DFT results

## product complex of the gas-phase protolysis RuCp2 + PH3 → Ru(PH2)Cp + CpH, total electron spin 0
ωB97X-D3(BJ) results
r(H–C) for the bond made in the reaction: 1.10 angstrom
MBO(H–C) for the bond formed during the reaction: 0.94

## GaAlAs2 (P-4m2) doped with carbon to 6.8×10²⁰ cm⁻³ (6.25% of the aluminum sites), ordered-alloy model without spin-orbit coupling, periodic arrangement of neutral dopant atoms, undoped bulk r2SCAN cell dimensions
LAK on r²SCAN geometries results
remark: not checked against measurements
VBM energy of the doped crystal relative to the pristine VBM, after alignment at the host cores: 0.009 eV
Bloch spectral weight of the VB edge: 97 %
C contribution to the valence band maximum: 0.7 %
VBM spin splitting (minority − majority): 0.019 eV
host-core-aligned shift of the conduction band minimum (CBM) with doping: -0.059 eV
conduction-band-edge spectral weight after doping: 90 %

## aqueous reaction of water with the Ga2O3 model cluster GaCl2(H2O)-OGa(OH)2(H2O) that breaks the Ga–O bond, pure-water hydrolysis, 3 explicit water molecules added
ωB97M-V/SMD//B3LYP-D4 results
remark: this method missed its lab check; includes the metal's uptake of water; the metal may hold too few waters; forms with a further bridge, which can be much lower, were left out
ΔG of the reactant complex vs. separated reactants (25 °C): -3.4 kJ mol⁻¹
G(TS) − ΣG(isolated reactants) for Ga–O bond cleavage at 25 °C: 24.6 kJ mol⁻¹
relative Gibbs energy of the post-reaction complex (25 °C, separated reactants as zero): 1.9 kJ mol⁻¹

## bare Al(111), ordered monolayer of the thiol C8H18S (R-SH → RS* + ½ H2, R = octyl), 4.15 molecules per nm², 2 per cell
rev-vdW-DF2 results
remark: not checked against measurements; a thicker slab binds a little more weakly
monolayer formation energy per molecule from the uncoated substrate and the vapor (negative values favorable): -1.79 eV
areal reaction energy ΔE/A (uncoated surface and gas as reference, ΔE < 0 favorable): -7.4 eV/nm²

## the reaction Ni(Me-amd)* + H* → Ni* + HMe-amd* on Al-terminated Ni2Al3(10-11), HMe-amd: N,N'-dimethylacetamidine, Me-amd: N,N'-dimethylacetamidinate
rev-vdW-DF2 results
Ni–N distance in the transition state, breaking bond: 2.11 angstrom
N-H separation at the saddle point for the nascent bond: 1.52 angstrom
transition-state imaginary-mode wavenumber with immobile slab atoms, sign dropped: 1140 cm⁻¹
net Bader charge of the adsorbate at the transition state: -3.45 e
ZPE(TS) − ZPE(reactant state): -0.06 eV

## hydrogen-free diamond(100) (2×1) symmetric-dimer surface, C atom (in C2H5S; bonded to 2 H, C and S) of reacted EtSH (split into C2H5S (on C) and H (on C)), at a coverage of 0.99/nm²
PBEsol ΔSCF on r²SCAN+rVV10 geometries results
remark: not checked against measurements; other products may be lower
core-level C 1s binding-energy shift relative to C bonded to 2 H, C and S in gaseous EtSH: -1.02 eV

## monoclinic Ga2O3, Ca-vacancy pair (CaGa–VO), O site with 3 Ga neighbours at a mean 1.91 Å and Ga site with 6 O neighbours at a mean 2.00 Å, magnetic moment 0 μ_B at q = +1 and 1 μ_B at q = 0
HISS results
remark: one charge is never the lowest (negative U); one vibration describes it poorly; the host also self-traps holes; from an extrapolated curve; such barriers missed their lab check, and real ones can be far lower
ΔE_b for h⁺ capture (Marcus), initial charge state 0: 0.34 eV

## amorphous oxide of Ga and Zn in the atomic ratio 1:5, Ga atom (bonded to 5 O; to 4 O without the defect; 3.83 Å from the defect) at an O vacancy with one H 2.5 Å away (charge -1; as H on metal; the missing O was bonded to 1 Ga and 3 Zn; the metals nearest to the vacant site are Ga at 1.6 Å, Zn at 1.6 Å, Zn at 1.7 Å, Zn at 2.5 Å and Ga at 3.2 Å)
r²SCAN results
remark: such values missed their lab check; a learned potential made the glass; metals trap two of the electrons, and in HSE06 such forms are almost never as stable as charge +1; the sign means little, as η is near 1
quadrupole interaction constant C_Q of the ⁷¹Ga nucleus: -6.5 MHz
electric field gradient asymmetry parameter: 0.97